First-principles data

DFT-r2SCAN predicts that Mn3Sc2Si (P63/mmc, No. 194) has a formation energy per atom of -0.37 eV/atom.